PET-OMat-S (machine-learned potential) predicts that chalcopyrite As₂SiZn (biaxially strained by -3% in the (001) plane, cell otherwise fixed) has an energy relative to the unstrained cell of 20.49 meV/atom and a mean in-plane stress, positive in tension of -5.282 GPa.

MACE-MPA-0 (machine-learned potential) gives RbYCr2O6 (P4/mmm) (-2.4% uniaxial strain along [100]) an energy relative to the unstrained cell of 3.599 meV/atom and a uniaxial stress, positive in tension of -4.160 GPa.